Computed values

Task: estimate the PET-OMAD-S (machine-learned potential) result for the hafnium zirconium nitride HfZrN₂ (space group P-6m2, hexagonal).
Answer: Voigt–Reuss–Hill shear modulus 149.2 GPa, E_VRH 369.7 GPa, c11 445.1 GPa, c12 149.4 GPa, c13 119.1 GPa and c33 457.6 GPa

Q: What does SevenNet-0 (machine-learned potential) give for beta-Mg3As2 (space group P-3m1)?
A: The E_form is -0.58 eV atom⁻¹.
When Mg3As2 (phase not stated) is measured, the formation enthalpy is -0.91 eV/atom (298 K, Knudsen effusion mass spectrometry).

Q: What does GW (G0W0@PBE) give for 2H-InCuO₂ (at 3 GPa)?
A: The calculated minimum direct band gap is 1.829 eV.

Q: What does DFT (LDA) give for a sheet of GeSe (-3% biaxial strain in its plane)?
A: The E_strain is 19.77 meV/atom and the mean in-plane 2D stress (positive = tensile) is -2.909 N/m.

Task: estimate the DFT (LDA) result for Sn3SiC2 (space group P3m1) (remark: doubtful).
Answer: near-Fermi-level density of states (DOS, window half-width ≈ 0.2 eV) 0.285 states/eV per atom

Q: What does PET-OMat-S (machine-learned potential) give for Ni₂GeSi (space group P2₁, monoclinic)?
A: The E_form is -0.26 eV atom⁻¹.

Q: What does PET-OMat-S (machine-learned potential) give for L10 MnPd (space group P4/mmm, tetragonal) (remark: not the ground state)?
A: The E_form is -0.21 eV atom⁻¹.

Q: What does BLYP+D3 give for MgGeP₂ (space group Pna2₁, orthorhombic)?
A: The average volume per atom is 22.6 Å^3/atom.

Q: What does DFT (LDA) give for AlB₅N₆ (space group P-62m, hexagonal) (at 1.5 GPa)?
A: The calculated minimum direct band gap is 3.732 eV.

Task: estimate the DFT-PBE result for the tungsten molybdenum oxide WMoO₆ (space group P2₁/m, monoclinic).
Answer: calculated minimum direct band gap 2.153 eV

Task: estimate the SevenNet-l3i5 (machine-learned potential) result for Sr₆SnGeO₂ (space group Pmma, orthorhombic) (Pmma order with 67% unlike pairs).
Answer: E_form -1.47 eV atom⁻¹

Task: estimate the optB86b-vdW result for the barium zirconium telluride BaZrTe₃ (space group P6₃/mmc, hexagonal) (remark: doubtful: it includes the strain energy of another functional's geometry).
Answer: E_form -1.20 eV atom⁻¹

Task: estimate the HSE06@PBE result for AlB₂N₃ (space group Cm, monoclinic) (+2.4% biaxial strain in the (001) plane).
Answer: calculated band gap 4.26 eV

Task: estimate the DFT-HSE06 result for a sheet of SbVC2 (-1.2% biaxial strain in its plane) (remark: doubtful).
Answer: ionization energy 6.38 eV

Q: What does DFT-PBEsol give for the tantalum phosphide TaP (space group P-6m2, hexagonal)?
A: The near-Fermi-level density of states (DOS, window half-width ≈ 0.2 eV) is 0.153 states/eV per atom.

Q: What does DFT (LDA) give for Pd₂GeAl (space group C222, orthorhombic)?
A: The calculated band gap is 0.00 eV.

Task: estimate the DFT (LDA) result for Sb₄N₃F₃ (space group C2/m, monoclinic) (at 3 GPa).
Answer: average volume per atom 14.4 Å^3/atom

Task: estimate the DFT-PBE result for the indium aluminum phosphide InAl₂P₃ (space group P3m1, trigonal) (+1% uniaxial strain along [1-100]).
Answer: lowest optical-branch frequency at the BZ center (negative for an imaginary mode) 64.96 1/cm, mean high-frequency relative permittivity 8.957 and directionally averaged long-wavelength refractive index 2.993

Task: estimate the DFT-PBEsol result for PbZrO3 (space group Amm2) (+2% uniaxial strain along [010]).
Answer: calculated band gap 2.54 eV

Q: What does PET-OMat-S (machine-learned potential) give for In₅Ga₂P₄As₃ (space group R3m, rhombohedral) (remark: without LO-TO splitting)?
A: The maximum zone-center phonon frequency (no LO-TO splitting) is 317 1/cm.

Task: estimate the DFT-PBE result for intermetallic IrPtCu₂Al₈ (space group C222, orthorhombic).
Answer: near-Fermi-level density of states (DOS, window half-width ≈ 0.4 eV) 0.395 states/eV per atom

Task: estimate the DFT-PBE result for InGaPAs (space group R3m, rhombohedral) (-0.5% biaxial strain in the (0001) plane).
Answer: lowest optical-branch frequency at the BZ center (negative for an imaginary mode) 55.87 1/cm

Task: estimate the DFT (LDA) result for ZnSc₂SiO₆ (space group I4/m, tetragonal) (at 4 GPa) (remark: doubtful).
Answer: m_h* (harmonic average over directions) 1.227 m0

Task: estimate the DFT-r2SCAN result for CdHgS2 (space group R3m).
Answer: calculated band gap 0.50 eV